| Compound | Symmetry | System | Theory | Work function [eV] |
|---|---|---|---|---|
| SrPt3Cu2 | P6/mmm | (21-32) surface | DFT (r2SCAN) | 4.1 |